## β-Si3N4(0001) with 6.0 NH2 and 6.0 NH per nm², band of the symmetric N-H stretch of weakly hydrogen-bonded NH2 bonded to Si (2 modes per cell) at the reacting site after the step N-H* + HfBr4 → N-HfBr3* + HBr, 1.5 nm² cell
r²SCAN+rVV10 results
remark: such values missed their lab check in r2SCAN+rVV10; the product may have lower forms; rough for a hydrogen-bonded group
anharmonic vibrational frequency in the Morse approximation: 3305 cm⁻¹